First-principles data

According to r²SCAN, Mn4Co8Ge3Si [R-3m] has a calculated VBM–CBM gap of 0.00 eV.
According to HSE06, FeAuSb4 [P2/m] has a calculated VBM–CBM gap of 0.00 eV.
At the HSEsol level, Au2In2Sb [P3m1] shows a DOS within ~0.2 eV of E_F of 0.331 states/eV per atom.
According to GGA-PBEsol, ordered In₀.₅Ga₁.₅NAs [R3m] has a heat of formation of 0.02 eV atom⁻¹.
According to GGA-PBEsol, Co₄Ni₄N [I4/mmm] (uniaxial strain ε = +3.6% along [001]) has a DOS within ~0.2 eV of E_F of 1.375 states/eV per atom, a DOS spin polarization near E_F of -60.51 %, a maximum site-projected spin moment of 1.264 Bohr magnetons, an E_strain of 9.957 meV per atom and a uniaxial stress (tension positive) of 9.079 GPa.
At the r²SCAN level, SrZnSn [P6̄m2] (same cell size and shape as SrAgSn) shows a mean nearest-neighbour distance of 3.044 Å and a mean bond length between the Zn site and its 3 nearest neighbours of 2.833 Å.
According to BEEF-vdW, Cs2SnF2I4 [I4/mmm] has a m_e* of 0.54 m₀.
At the rigid-ion Morse (force field) level, ordered MgSi₀.₅Ge₀.₅O₃ [P1] (remark: doubtful: it relaxed to a cell whose proportions differ from the given one's by over 8%) shows a mean atomic volume of 10.5 Å^3/atom.
According to HSE06, UPdAs₂ [P4/nmm] (remark: doubtful: it includes the strain energy of another functional's geometry) has a heat of formation of -1.00 eV atom⁻¹.
According to r²SCAN, BaYAgSe₃ [Cmcm] ((001) in-plane biaxial strain of +2%) has a calculated minimum direct band gap of 1.953 eV.
According to GGA-PBEsol, Au7Ni2 [P-31m] (remark: without LO-TO splitting) has a top zone-centre optical mode of 195 1/cm.
At the r²SCAN level, In₂PdHg₂Cl₈ [C2/m] (remark: doubtful) shows a m_e* of 1.98 m₀.
According to MS-PBEl, hexagonal Fe₃Sn (remark: doubtful: it includes the strain energy of another functional's geometry) has a heat of formation of -0.04 eV atom⁻¹.
At the HSE06 level, CaFeC [P4/nmm] shows a calculated VBM–CBM gap of 0.00 eV.
According to GGA-PBEsol, Ba2AuNiSb2 [P-6m2] has a density ρ of 7.435 g cm⁻³, a mean nearest-neighbour distance of 2.922 Å, a length of lattice vector a of 4.561 Å, a unit-cell parameter c of 9.595 Å and a mean bond length between the Au site and its 3 nearest neighbours of 2.633 Å.
According to HSE06+D3(BJ), SnNbMo₂S₈ [P6̄m2] has a calculated VBM–CBM gap of 0.00 eV.